DFT results

Formula & Case & Theory & Remark & Result \\
\hline
bare Ru(0001) & reaction Hf(NMe2)4 → C8H23HfN4* + H* (by C-H scission; Hf(NMe2)4 = tetrakis(dimethylamido)hafnium) at a full inhibitor layer of benzaldehyde (bound by benzaldehyde → C7H5O* + ½ H2; 2.5 per nm²), less one molecule per cell,, 1.57 nm² cell, gas at 10 Pa & transition-state theory on rev-vdW-DF2//r²SCAN+rVV10 & not checked against measurements; with estimated vibrations & activation energy for reaction out of the adsorbed state from the Arrhenius equation at 250 °C 0.68 eV; log10 of the forward rate constant from the adsorbed state (s⁻¹) at 250 °C 6.5; log10 of the rate constant of the reverse reaction in s⁻¹ at 250 °C 7.8; log10 of the reaction probability at 250 °C -9.6 \\
amorphous Si$_{3}$N$_{4}$ surface with 4.3 NH$_{2}$ nm⁻² and 4.3 NH nm⁻² & reaction N-H* + Ru(EtCp)2 → N-Ru(EtCp)* + EtCpH (Ru(EtCp)2 = bis(ethylcyclopentadienyl)ruthenium) at a full inhibitor layer of acetylacetone (enol) (bound by Hacac + NH2* → C5H7O2* + NH3; 3.4 per nm²), less one molecule per cell,, 1.16 nm² periodic slab, gas held at 10 Pa & transition-state theory on optB88-vdW//r²SCAN+rVV10 & not checked against measurements; its edge-sharing tetrahedra may be unusually reactive; one patch of a glass that a learned potential made; the slab has a lower form; with estimated vibrations & activation energy for reaction out of the adsorbed state from the Arrhenius equation at 250 °C 3.14 eV; log10 of the forward rate constant from the adsorbed state (s⁻¹) at 250 °C -17.3; log10 of the rate constant of the reverse reaction in s⁻¹ at 250 °C 7.1; k$_{B}$ T² d ln k$_{des}$/dT for the gaseous product at 250 °C 0.66 eV; log10 of the first-order rate constant for desorption of the gaseous product in s⁻¹ at 250 °C 12.1; log10 of the reaction probability at 250 °C -26.1 \\
amorphous SiO$_{2}$ with 4.1 OH per 100 Å² of surface & reaction [C5H9O2]* + Mo(CO)6 → [C5H9O2]Mo(CO)5* + CO at a full inhibitor layer of pivalic acid (bound by tBuCOOH + OH* → C5H9O2* + H2O; 2.8 per nm²), 1.45 nm² periodic slab, gas held at 10 Pa & transition-state theory on r²SCAN+rVV10 & not checked against measurements; one patch of a glass that a learned potential made; the slab has a lower form; with estimated vibrations & activation energy for reaction out of the adsorbed state from the Arrhenius equation at 250 °C 1.45 eV; log10 of the prefactor of the reaction from the adsorbed state in s⁻¹ at 250 °C 12.7; log10 of the forward rate constant from the adsorbed state (s⁻¹) at 250 °C -1.3; log10 of the rate constant of the reverse reaction in s⁻¹ at 250 °C 9.0; log10 of the reaction probability at 250 °C -13.5 \\
clean Cu(111) surface & reaction EtI → I* + C2H5* (EtI = iodoethane), 0.88 nm² periodic slab, gas held at 10 Pa & transition-state theory on r²SCAN+rVV10 & this method missed its lab check on sticking probabilities & activation energy for reaction out of the adsorbed state from the Arrhenius equation at 250 °C 0.22 eV; log10 of the prefactor of the reaction from the adsorbed state in s⁻¹ at 250 °C 13.7; log10 of the forward rate constant from the adsorbed state (s⁻¹) at 250 °C 11.6; log10 of the rate constant of the reverse reaction in s⁻¹ at 250 °C 2.0; log10 of the gross forward rate per site in s⁻¹ at 250 °C, not corrected for the reverse reaction 4.3 \\
amorphous Al$_{2}$O$_{3}$ with 7.2 OH per 100 Å² of surface & reaction [C6H6N]* + MoCl5 → Cl* + [C6H6N]MoCl4 at a full inhibitor layer of aniline (bound by aniline + OH* → C6H6N* + H2O; 4.5 per nm²), 1.11 nm² periodic slab, gas held at 10 Pa & transition-state theory on optB88-vdW//r²SCAN+rVV10 & not checked against measurements; a higher saddle may lie on the way; from a constrained structure, not a true saddle; one patch of a glass that a learned potential made; the constraint may raise the top; the slab has a lower form; with estimated vibrations & activation energy for reaction out of the adsorbed state from the Arrhenius equation at 400 °C 2.69 eV; log10 of the forward rate constant from the adsorbed state (s⁻¹) at 400 °C -9.8; log10 of the reaction probability at 400 °C -21.8 \\
amorphous HfO$_{2}$ with 6.7 OH per 100 Å² of surface & reaction O-H* + PH2(tBu) → O-PH(tBu)* + H2 (PH2(tBu) = (tert-butyl)phosphine), 1.19 nm² periodic slab, gas held at 10 Pa & transition-state theory on r²SCAN+rVV10 & this method missed its lab check on sticking probabilities; one patch of a glass that a learned potential made; other bonds change too; with estimated vibrations & activation energy for reaction out of the adsorbed state from the Arrhenius equation at 250 °C 2.12 eV; log10 of the prefactor of the reaction from the adsorbed state in s⁻¹ at 250 °C 11.6; log10 of the forward rate constant from the adsorbed state (s⁻¹) at 250 °C -8.8; log10 of the rate constant of the reverse reaction in s⁻¹ at 250 °C 8.0; log10 of the reaction probability at 250 °C -17.1 \\
bare TiN(100) & reaction Ru(EtCp)(dmpd) → Ru(EtCp)* + dmpd* (Ru(EtCp)(dmpd) = (2,4-dimethylpentadienyl)(ethylcyclopentadienyl)ruthenium) at a full inhibitor layer of aniline (bound by aniline → C6H6N* + ½ H2; 4.5 per nm²), less one molecule per cell,, 1.78 nm² cell, gas at 10 Pa & transition-state theory on optB88-vdW//r²SCAN+rVV10 & not checked against measurements; a structure isn't fully relaxed; from a constrained structure, not a true saddle; its electronic state is in doubt; the inhibitors move aside, over an unknown barrier; with estimated vibrations & activation energy for reaction out of the adsorbed state from the Arrhenius equation at 250 °C 4.17 eV; log10 of the forward rate constant from the adsorbed state (s⁻¹) at 250 °C -26.6 \\
clean W(110) surface & reaction Mo(NtBu)2(NMe2)2 → C12H29MoN4* + H* (by C-H scission; Mo(NtBu)2(NMe2)2 = bis(tert-butylimido)bis(dimethylamido)molybdenum), 1.48 nm² periodic slab, gas held at 10 Pa & transition-state theory on optB88-vdW//r²SCAN+rVV10 & r2SCAN+rVV10 missed its lab check on sticking probabilities; with estimated vibrations & activation energy for reaction out of the adsorbed state from the Arrhenius equation at 250 °C 0.35 eV; log10 of the forward rate constant from the adsorbed state (s⁻¹) at 250 °C 9.8; log10 of the rate constant of the reverse reaction in s⁻¹ at 250 °C 1.0; log10 of the reaction probability at 250 °C 0.0 \\